Calculated properties

Compound, Symmetry, Case, Functional, Remark, Result, experiment
K2Pb2Te3, "I213, #199", -, r2SCAN+rVV10, -, theoretical band gap 1.18 eV, -
Mg3Al6Mo4Se6S14, "P3, #143", -, r2SCAN+rVV10, -, magnetic moment 0.00 μB/atom, -
RbMgAlP2, P2/c, -, r2SCAN meta-GGA, -, shear modulus 29 GPa; Young's modulus 71 GPa, -
Na2IrO3, C2/m, -, r2SCAN meta-GGA, -, formation energy -1.37 eV/atom, -
Ti3BN, P21/m, (001) surface, r2SCAN meta-GGA, -, work function 3.42 eV, -
V2O5, "C2/m, #12", (001) surface plane, "HSE06, as a correction to r2SCAN+rVV10", -, ionisation energy by HSE06 10.56 eV; electron affinity by HSE06 8.58 eV, V2O5 (Pmmn): electron affinity = 6.46 eV
BaSiBO4F, "P21/c, #14", -, r2SCAN meta-GGA, -, density 4.00 g/cm³; energy above competing phases 74 meV/atom; cohesive energy 6.29 eV/atom, -
Hf2HgPbN, "P3m1, #156", -, r2SCAN meta-GGA, -, density 13.43 g/cm³; cohesive energy 4.88 eV/atom; states at Fermi level 0.557 per eV per atom, -
Zn16Sn15TeO48, "R3, #146", -, r2SCANh, -, volume 11.3 Å³/atom, -
B2O3, Pc, -, HSE06 hybrid DFT, -, theoretical band gap 7.77 eV, "B2O3 (α, hexagonal, P3121): band gap = 9.0 eV"
YIr3, "Pbcm, #57", -, r2SCAN meta-GGA, -, formation energy -0.66 eV/atom, -
Cu2HfI6, "Pc, #7", -, r2SCAN+rVV10, -, density 5.59 g/cm³; energy above competing phases 0 meV/atom; cohesive energy 3.29 eV/atom, -
CoPdPt2, "R-3m, #166", (10-14) surface plane, r2SCAN meta-GGA, -, surface energy 1.71 J/m2, -
Ba2BeSiO2N2, "Pmna, #53", -, r2SCAN+rVV10, -, density 5.52 g/cm³; energy above competing phases 11 meV/atom; cohesive energy 5.76 eV/atom, -
NiMo2O7, "P-1, #2", -, HSE06 hybrid DFT, -, largest atomic moment 1.70 μB; magnetisation 0.00 T; lead of parallel spins over the best other order -6 meV per magnetic atom, -
Ta3Mo8N18, "Amm2, #38", (010) surface plane, r2SCAN meta-GGA, -, work function 3.78 eV, -
Ti2GeSi3, "Pmma, #51", -, DFT (PBEsol), -, density 4.87 g/cm³; energy above competing phases 3 meV/atom; states at Fermi level 0.25 per eV per atom, -
HfZnAs2, "I-42d, #122", -, HSE06 hybrid DFT, -, volume 25.6 Å³/atom, -
NaLuP2S6, "C2, #5", -, r2SCAN meta-GGA, -, electronic permittivity by r2SCAN 4.71, -
PbTiO4, "Pca21, #29", -, r2SCAN+rVV10, -, density 7.57 g/cm³; energy above competing phases 9 meV/atom; cohesive energy 5.43 eV/atom, -
ZrVSi, I4/mmm, -, r2SCAN meta-GGA, -, largest atomic moment 0.86 μB; magnetisation 0.00 T; size of the spin polarisation at Fermi level 0.00 %; lead of parallel spins over the best other order -11 meV per magnetic atom, -
Hf3WC4, Pm-3m, -, r2SCAN meta-GGA, -, volume 11.8 Å³/atom, -
CsMo3As3, "P63/m, #176", (21-30) surface plane, r2SCAN meta-GGA, perhaps lowered by a distortion, surface energy 0.04 J/m2, -
MgAl2O4, "P4122, #91", -, r2SCAN meta-GGA, -, bulk modulus 213 GPa, "MgAl2O4 (spinel, Fd-3m): bulk modulus = 197 GPa (adiabatic)"